{"compound": "clean β-Si3N4(0001) surface", "system": "surface Si atom (bonded to 3 N, and to C of the adsorbate; 0.1 Å below the adsorbate-free surface's top heavy atom) beside the adsorbed product of the step AlMe2(OiPr) → AlMe(OiPr)* + Me*, at a coverage of 0.67/nm²", "method": "r2SCAN+rVV10", "remark": "the surface is metastable, as it has a lower form; the product may have lower forms", "smallest bonded Si–N distance [Å]": 1.70, "longest Si–N bond length [Å]": 1.83, "silicon–carbon bond distance to the adsorbate [Å]": 1.84}